Crystal	Symmetry	Method	Remark	Result
Cu₄Si₂Sr₃	C2/m	r2SCAN meta-GGA	-	unscreened plasma energy of free electrons 3.04 eV; least unscreened plasma energy over polarisations 1.93 eV; lowest plasmon 11.94 eV; plasmonic quality −ε1/ε2 at 633 nm 0.31; sunlight absorbed by an opaque piece 44 %; daylight through a 10 nm film 33 %
SrCoGa5	P4/mmm	r2SCAN meta-GGA	-	colour CIELAB (L*) 84; colour CIELAB (a*) 0.00; colour CIELAB (b*) 1; colour CIELAB (C*) 1
CuS₂Tb	P2₁/c	r²SCAN shifted to the HSE06 gap	4f levels left out	theoretical onset above band gap 0.06 eV; onset of direct absorption at 10 per μm 2.89 eV; direct absorption at 589 nm 0.00 per μm; efficiency of an ideal solar cell 0.5 μm thick by direct absorption 17.0 %
AgCr₂O₈Pa	I-4m2	r2SCAN meta-GGA	-	net spin moment (with spin-orbit coupling) 1.99 μB per formula unit
AlAu₂BaGa	P4/nmm	r2SCAN meta-GGA	-	electrons per atom (filled shells, Ga 4p) 2.3; band centre from the Fermi level (filled shells, Ga 4p) -2.76 eV; electrons per atom (filled shells, Al 3p) 2.5; band centre from the Fermi level (filled shells, Al 3p) -3.01 eV
Al₂Co₃Fe	P4/mmm	r2SCAN meta-GGA	-	log moment slope with log volume 0.66; hydrostatic bulk modulus 188 GPa
rruffite (Ca₂Cu(AsO₄)₂·2H₂O)	-	r2SCAN meta-GGA	-	gap slope with pressure -47.1 meV/GPa; theoretical gap slope with log volume 3.48 eV; theoretical least direct gap slope with log volume 3.67 eV; log moment slope with log volume 0.03; hydrostatic bulk modulus 73.8 GPa
Ag₂La₂Mg₃	C2/m	r2SCAN meta-GGA	-	elastic constant (C46) 0.1 GPa